Crystal, System, Method, Remark, Result
adlayer of atomic Si on Si-terminated HfSi(210) (axes b < c < a), 1.07 nm² cell, optB88-vdW//rev-vdW-DF2, not checked against measurements, "integral formation energy per adsorbate at 0.9 nm⁻², SiH4(g)/H2(g) references 0.05 eV; integral formation energy per adsorbate at 15.0 nm⁻², SiH4(g)/H2(g) references -0.18 eV; integral formation energy per adsorbate at 16.8 nm⁻², SiH4(g)/H2(g) references -0.05 eV; integral formation energy per adsorbate at 18.7 nm⁻², SiH4(g)/H2(g) references 0.09 eV"
OH adlayer on the Ni/Si-terminated NiSi(111) surface, 1.16 nm² cell, optB88-vdW//rev-vdW-DF2, "not checked against measurements; the surface itself rearranges; lies above a mixture of thinner and denser layers in rev-vdW-DF2; may be far too high, as forms that rebuild the surface were set aside", "integral formation energy per adsorbate at 13.0 nm⁻², H2O(g)/H2(g) references -0.90 eV"
NH* on Si-terminated PtSi(011) (axis setting b < a < c), 1.58 nm² cell, r2SCAN+rVV10//rev-vdW-DF2, not checked against measurements; the surface itself rearranges; at best metastable in rev-vdW-DF2; lies above a mixture of thinner and denser layers in rev-vdW-DF2, "integral formation energy per adsorbate at 11.4 nm⁻², NH3(g)/H2(g) references 0.50 eV; integral formation energy per adsorbate at 12.0 nm⁻², NH3(g)/H2(g) references 0.49 eV"
(CH3)3CN(ads) layer on hex-MoSi2(10-11) (Si-term.), 1.78 nm² cell, rev-vdW-DF2, "not checked against measurements; the surface itself rearranges; may be far too high, as forms that rebuild the surface were set aside", "adsorbate formation energy, averaged over all adsorbates at 4.5/nm², with respect to CH4(g), NH3(g) and H2(g) 2.72 eV"
an adlayer of NH2 on Si-terminated C54-TiSi2(111), 1.36 nm² cell, RPBE//rev-vdW-DF2, "not checked against measurements; the surface itself rearranges; may be far too high, as forms that rebuild the surface were set aside", "integral formation energy per adsorbate at 11.7 nm⁻², NH3(g)/H2(g) references 0.03 eV; integral formation energy per adsorbate at 13.2 nm⁻², NH3(g)/H2(g) references 0.13 eV; integral formation energy per adsorbate at 15.4 nm⁻², NH3(g)/H2(g) references 0.31 eV"
Si-terminated IrSi(011) surface with adsorbed C atoms (lattice axes b < a < c), 1.57 nm² cell, optB88-vdW//rev-vdW-DF2, not checked against measurements; the surface itself rearranges; at best metastable in rev-vdW-DF2, "integral formation energy per adsorbate at 10.2 nm⁻², CH4(g)/H2(g) references 2.89 eV; integral formation energy per adsorbate at 10.8 nm⁻², CH4(g)/H2(g) references 2.91 eV; integral formation energy per adsorbate at 11.4 nm⁻², CH4(g)/H2(g) references 2.96 eV"
an adlayer of atomic Cl on Al-terminated Al3Ta(110), 1.4 nm² cell, r2SCAN+rVV10//rev-vdW-DF2, not checked against measurements; lies above a mixture of thinner and denser layers in rev-vdW-DF2, "average formation energy per adsorbate with respect to Cl2 gas, 5.7 adsorbates/nm² -2.38 eV"
CHC adlayer on the Al/Ir-terminated IrAl(110) surface, 1.02 nm² cell, rev-vdW-DF2, not checked against measurements, "integral formation energy per adsorbate at 6.8 nm⁻², CH4(g)/H2(g) references 3.40 eV; integral formation energy per adsorbate at 7.8 nm⁻², CH4(g)/H2(g) references 3.51 eV; integral formation energy per adsorbate at 8.8 nm⁻², CH4(g)/H2(g) references 3.69 eV; integral formation energy per adsorbate at 9.8 nm⁻², CH4(g)/H2(g) references 3.82 eV"